Relaxed structures from a DFT study of S on C's site next to vanadium (V, which isn't a vacancy) on Si's site in SiC (P63mc); 4H polytype, on the C site with 4 Si at 1.89 Å and the Si site with 4 C at 1.88 to 1.89 Å

They can include metastable forms, forms that only their symmetry keeps from distorting, and reference structures, such as a clean host or a free molecule. Many lattices were held, and may come from another functional. Learned potentials proposed many of the starting structures, and made any amorphous part.

A supercell with the defect (79 C, 1 S, 79 Si and 1 V atoms, charge +3), relaxed in r2SCAN:
160
Lattice="-6.1558 10.6622 0 7.6948 -2.6655 -10.0772 -12.3116 -5.3311 0" pbc="T T T"
Si 0.004 -5.328 -10.075
Si 1.523 -2.666 -10.075
Si -1.535 -2.648 -10.076
Si -3.073 -0.001 -10.075
Si -0.001 0.001 -10.076
Si 3.07 0 -10.073
Si 1.536 2.658 -10.073
S -10.773 2.666 -8.423
C -6.174 -5.307 -8.194
C -3.057 -5.303 -8.194
C -7.699 -2.667 -8.192
C -4.617 -2.662 -8.191
C 1.525 -2.66 -8.184
C 4.583 -2.662 -8.195
C -1.533 -2.65 -8.184
C -9.222 -0.026 -8.193
C -6.151 -0.001 -8.19
C -3.074 -0.002 -8.182
C 0.002 0.004 -8.182
C 3.074 -0.001 -8.182
C -7.66 2.671 -8.193
C -4.603 2.666 -8.191
C -1.538 2.65 -8.184
C 1.538 2.665 -8.182
C -6.156 5.333 -8.188
C -3.083 5.329 -8.19
C -0.013 5.301 -8.195
Si -0.007 -3.552 -7.555
Si -6.166 -3.522 -7.553
Si -3.065 -3.514 -7.555
Si -7.672 -0.912 -7.553
Si -4.612 -0.887 -7.557
Si -1.532 -0.877 -7.551
Si 1.529 -0.885 -7.551
Si -6.114 1.771 -7.552
Si -3.076 1.77 -7.555
Si 0 1.77 -7.551
Si 3.076 1.777 -7.556
Si -4.62 4.44 -7.555
Si -1.566 4.41 -7.557
Si -3.119 7.101 -7.556
Si -4.615 -5.999 -7.503
Si 4.603 -0.881 -7.548
Si -9.041 1.671 -7.502
Si 1.539 4.428 -7.548
Si -7.679 4.452 -7.545
Si -0.193 6.997 -7.505
C -7.692 -6.222 -5.663
C -9.233 -3.553 -5.662
C -6.159 -3.552 -5.663
C -3.082 -3.552 -5.665
C -10.773 -0.884 -5.663
C -7.695 -0.889 -5.663
C -4.622 -0.89 -5.665
C -12.32 1.772 -5.666
C -9.224 1.774 -5.664
C -6.153 1.778 -5.663
C -3.08 1.776 -5.661
C -7.695 4.444 -5.66
C -4.618 4.442 -5.662
C -1.541 4.443 -5.667
C -10.772 4.453 -5.665
C -6.158 7.107 -5.661
C -3.079 7.107 -5.666
C -1.535 -0.884 -5.636
C 1.534 -0.885 -5.637
C 0 1.774 -5.637
Si -9.226 -5.328 -5.051
Si -10.766 -2.659 -5.05
Si -1.542 -2.672 -5.05
Si -3.091 0 -5.051
Si -10.771 2.666 -5.053
Si -1.547 2.671 -5.051
Si -4.617 7.988 -5.051
Si -6.166 -5.321 -5.028
Si -7.694 -2.664 -5.034
Si -4.62 -2.663 -5.037
Si -9.23 -0.012 -5.028
Si -6.155 0.001 -5.036
Si -0.001 0.001 -5.035
Si -7.677 2.674 -5.025
Si -4.616 2.667 -5.036
Si -9.219 5.339 -5.028
Si -6.151 5.33 -5.036
Si -3.082 5.329 -5.04
Si -0.002 5.317 -5.03
Si -1.552 8.002 -5.029
C -9.207 -5.34 -3.161
C -4.621 -2.669 -3.15
C -10.766 -2.639 -3.161
C -12.312 0.003 -3.151
C -9.232 0.007 -3.15
C -6.163 -0.002 -3.151
C -3.105 -0.01 -3.161
C -13.847 2.664 -3.151
C -10.773 2.664 -3.17
C -1.543 2.69 -3.162
C -9.237 5.325 -3.15
C -3.076 5.332 -3.154
C -7.716 7.978 -3.16
C -4.597 7.98 -3.161
C -7.693 -2.665 -3.147
C -7.694 2.666 -3.148
C -4.619 2.665 -3.147
C -12.305 5.329 -3.15
C -6.156 5.329 -3.148
C 0 0 -3
Si -10.67 -4.384 -2.57
Si -1.64 0.944 -2.573
Si -6.156 8.768 -2.572
Si -7.671 -4.437 -2.517
Si -12.311 -1.764 -2.522
Si -9.216 -1.759 -2.516
Si -6.156 -1.775 -2.516
Si -3.093 -1.786 -2.524
Si -13.851 0.887 -2.519
Si -10.77 0.892 -2.521
Si -7.694 0.892 -2.516
Si -4.642 0.893 -2.518
Si -15.376 3.547 -2.522
Si -9.234 3.548 -2.52
Si -12.305 3.552 -2.52
Si -6.157 3.553 -2.514
Si -3.093 3.566 -2.519
Si -10.769 6.218 -2.517
Si -7.7 6.195 -2.517
Si -4.612 6.2 -2.519
V -0.001 -0.001 -0.812
C -10.67 -4.384 -0.655
C -1.639 0.946 -0.657
C -6.157 8.767 -0.657
C -12.31 -1.769 -0.628
C -9.223 -1.76 -0.623
C -6.158 -1.775 -0.622
C -13.85 0.888 -0.626
C -10.77 0.892 -0.627
C -7.696 0.894 -0.624
C -4.635 0.888 -0.624
C -9.234 3.548 -0.627
C -15.381 3.551 -0.628
C -12.304 3.552 -0.626
C -6.156 3.553 -0.62
C -3.087 3.562 -0.625
C -13.831 6.22 -0.625
C -10.766 6.217 -0.624
C -7.701 6.202 -0.624
C -4.613 6.206 -0.626
C -9.241 8.88 -0.629
Si -13.856 -2.614 0
Si -10.762 -2.612 -0.001
Si -15.385 0.002 -0.001
Si -12.308 0.017 -0.003
Si -3.13 -0.021 -0.002
Si -16.887 2.635 0
Si -13.833 2.66 -0.001
Si -15.337 5.313 0
Si -12.296 5.326 0
Si -9.239 5.316 0.001
Si -10.788 7.987 -0.001
Si -7.738 7.96 -0.002
